{"compound": "Al5As2PSe3", "space_group": "Pmm2", "method": "r2SCAN meta-GGA", "formation enthalpy [eV/atom]": -0.81}
{"compound": "Pd2ZrSc", "space_group": "P4/mmm, no. 123", "method": "r2SCAN meta-GGA", "formation enthalpy [eV/atom]": -0.74}
{"compound": "PdZnHgF6", "space_group": "P-31c, no. 163", "method": "r2SCAN meta-GGA", "formation enthalpy [eV/atom]": -1.83}
{"compound": "In2RhLa5", "space_group": "Pbam, no. 55", "method": "r2SCAN meta-GGA", "formation enthalpy [eV/atom]": -0.59}
{"compound": "NpScO4", "space_group": "Cmmm, no. 65", "method": "r²SCAN+U", "formation enthalpy [eV/atom]": -3.49}
{"compound": "FeCu2AsO6", "space_group": "P1, no. 1", "method": "r²SCAN+U", "formation enthalpy [eV/atom]": -1.17}
{"compound": "Ba2PdSn2", "space_group": "C2/m", "method": "r2SCAN meta-GGA", "formation enthalpy [eV/atom]": -0.76}
{"compound": "C6H18Cl2N18O4Zn", "space_group": "P3, no. 143", "method": "r²SCAN+rVV10", "formation enthalpy [eV/atom]": -0.08}
{"compound": "InAu14Pt", "space_group": "Amm2, no. 38", "method": "r2SCAN meta-GGA", "formation enthalpy [eV/atom]": -0.05}
{"compound": "Cu3SeS", "space_group": "P63mc", "method": "r2SCAN meta-GGA", "formation enthalpy [eV/atom]": -0.18}
{"compound": "Al2Pd8Ge", "space_group": "C2/m, no. 12", "method": "r2SCAN meta-GGA", "formation enthalpy [eV/atom]": -0.59}
{"compound": "GaAuTe", "space_group": "P2_1/c, no. 14", "method": "r²SCAN+rVV10", "formation enthalpy [eV/atom]": -0.24}
{"compound": "L12 Pb3Na", "method": "r2SCAN meta-GGA", "formation enthalpy [eV/atom]": -0.16}
{"compound": "InAgBa4", "space_group": "P4/mmm, no. 123", "method": "r2SCAN meta-GGA", "formation enthalpy [eV/atom]": -0.29}
{"compound": "SrCeInBr6", "space_group": "P-31c", "method": "r²SCAN+U", "formation enthalpy [eV/atom]": -1.94}
{"compound": "Pt4Mg4Y3", "space_group": "Immm, no. 71", "method": "r2SCAN meta-GGA", "formation enthalpy [eV/atom]": -0.96}